{"compound": "Co3Ni2Pd2", "space_group": "C2/m", "method": "r²SCAN", "total magnetic moment per atom [Bohr magnetons per atom]": 1.14}
{"compound": "CaMgVF6", "space_group": "P-31c, trigonal", "method": "r²SCAN+U", "formation energy [eV per atom]": -3.67}
{"compound": "Tl2AgVSe4", "space_group": "Fddd, orthorhombic", "method": "r²SCAN+rVV10", "Tl 6s PDOS per atom integrated over occupied states": 1.9, "occupied Tl 6s band center relative to the valence band maximum [eV]": -4.41, "Tl 6p PDOS per atom integrated over occupied states": 1.0, "Ag 4d PDOS per atom integrated over occupied states": 9.7, "occupied Ag 4d band center relative to the valence band maximum [eV]": -3.88, "V 3d PDOS per atom integrated over occupied states": 3.8}
{"compound": "Ti3Rh2Pd", "space_group": "P4/mmm, tetragonal", "method": "r²SCAN", "nearest-neighbour Ti–Rh distance [Å]": 2.63, "nearest-neighbour Ti–Pd distance [Å]": 2.78}